First-principles data

At the r2SCAN level, an O atom (bonded to 1 In and 2 Ga; 3.26 Å from the defect) at an O vacancy (charge +2; the missing O was bonded to 1 In and 2 Ga; nearest metals In at 2.4 Å, Ga at 2.9 Å, In at 3.3 Å, Ga at 3.4 Å and Ga at 3.5 Å) in amorphous In-Ga oxide (In:Ga = 1:1) (remark: such values missed their lab check; a learned potential made the glass; includes a lasting rearrangement of the glass) shows an oxygen-17 quadrupolar coupling C_Q of 4.66 MHz and an asymmetry parameter η of the electric field gradient tensor of 0.40.

According to LAK on r2SCAN geometries, an O atom (bonded to 2 Ga and 1 Zn; to 2 Ga and 2 Zn without the defect; 2.71 Å from the defect) at interstitial H (charge -1; as H on metal; nearest metals Ga at 1.7 Å, Zn at 1.8 Å, Ga at 2.7 Å, Ga at 3.1 Å and In at 3.2 Å) in amorphous multicomponent oxide with In, Ga and Zn cations in a mole ratio of 2:3:1 (remark: such values missed their lab check; a learned potential made the glass; usually not the lowest form at this charge) has an oxygen-17 quadrupolar coupling C_Q of 4.63 MHz.

According to HSE06 on r2SCAN geometries, an O atom (bonded to 2 In and 1 Ga; 2.74 Å from the defect) at an O vacancy (charge +2; the missing O was bonded to 2 In and 1 Ga; nearest metals In at 2.2 Å, In at 2.2 Å, Ga at 2.9 Å, In at 3.1 Å and Ga at 3.2 Å) in amorphous indium-gallium oxide (2:1 In:Ga) (remark: such values missed their lab check; a learned potential made the glass) has an oxygen-17 quadrupolar coupling C_Q of 5.45 MHz.

At the r2SCAN with semicore states level, an O atom (bonded to 3 Ga at 1.81 to 2.12 Å) in amorphous multicomponent oxide with In, Ga and Zn cations in a mole ratio of 1:4:1 (defect-free, quenched sample 6) (remark: such values missed their lab check; a learned potential made the glass) shows an oxygen-17 quadrupolar coupling C_Q of 5.06 MHz.

At the HSE06 on r2SCAN geometries level, an O atom (bonded to 1 Ga and 2 Zn; 3.31 Å from the defect) at an O vacancy (charge 0; the missing O was bonded to 4 Zn; nearest metals Zn at 1.8 Å, Zn at 1.8 Å, Zn at 1.9 Å, Zn at 3.0 Å and Ga at 3.3 Å) in amorphous gallium-zinc oxide (1:1 Ga:Zn) (remark: such values missed their lab check; a learned potential made the glass; the sign means little, as η is near 1) shows an oxygen-17 quadrupolar coupling C_Q of -3.73 MHz.

At the r2SCAN with semicore states level, an O atom (bonded to 3 Ga at 1.89 to 1.98 Å) in amorphous Ga-Zn oxide (Ga:Zn = 5:1) (defect-free, quenched sample 7) (remark: such values missed their lab check; a learned potential made the glass) shows an oxygen-17 quadrupolar coupling C_Q of 3.60 MHz.

According to LAK on r2SCAN geometries, an O atom (bonded to 1 In and 2 Ga; 3.10 Å from the defect) at interstitial H (charge -1; as a hydroxyl; nearest metals Ga at 2.5 Å, In at 2.7 Å, Ga at 2.7 Å, Ga at 2.9 Å and Ga at 2.9 Å) in amorphous indium-gallium oxide (1:5 In:Ga) (remark: such values missed their lab check; a learned potential made the glass; metals trap two of the electrons, and in HSE06 such forms are almost never as stable as charge +1) has an oxygen-17 quadrupolar coupling C_Q of 4.61 MHz.

At the r2SCAN level, an O atom (bonded to 3 In and 1 Zn; 2.78 Å from the defect) at an O vacancy (charge +2; the missing O was bonded to 2 In and 2 Zn; nearest metals Zn at 2.1 Å, In at 2.4 Å, Zn at 2.5 Å, In at 2.7 Å and In at 3.2 Å) in amorphous indium-zinc oxide (2:1 In:Zn) (remark: such values missed their lab check; a learned potential made the glass; the sign means little, as η is near 1) shows an oxygen-17 quadrupolar coupling C_Q of 2.16 MHz and an asymmetry parameter η of the electric field gradient tensor of 0.94.

At the r2SCAN with semicore states level, an O atom (bonded to 2 In and 1 Ga at 1.80 to 2.29 Å) in amorphous indium-gallium oxide (1:2 In:Ga) (defect-free, quenched sample 6) (remark: such values missed their lab check; a learned potential made the glass) shows an oxygen-17 quadrupolar coupling C_Q of -4.26 MHz.

At the HSE06 on r2SCAN geometries level, an O atom (bonded to 1 In, 1 Ga and 1 Zn; 3.17 Å from the defect) at an O vacancy (charge 0; the missing O was bonded to 1 In, 1 Ga and 1 Zn; nearest metals Zn at 1.5 Å, Ga at 1.7 Å, In at 2.5 Å, In at 3.1 Å and Ga at 3.4 Å) in amorphous multicomponent oxide with In, Ga and Zn cations in a mole ratio of 3:2:1 (remark: such values missed their lab check; a learned potential made the glass) shows an oxygen-17 quadrupolar coupling C_Q of 5.12 MHz.

At the LAK on r2SCAN geometries level, an O atom (bonded to 2 Ga and 1 Zn; 2.71 Å from the defect) at interstitial H (charge -1; as a hydroxyl; nearest metals Ga at 2.4 Å, Ga at 2.6 Å, Ga at 2.8 Å, Ga at 2.9 Å and Ga at 3.1 Å) in amorphous gallium-zinc oxide (2:1 Ga:Zn) (remark: such values missed their lab check; a learned potential made the glass; metals trap two of the electrons) shows an oxygen-17 quadrupolar coupling C_Q of 4.83 MHz.